First-principles data

Zn2TiGeN4 in Pc / r2SCAN / calculated energy gap 3.13 eV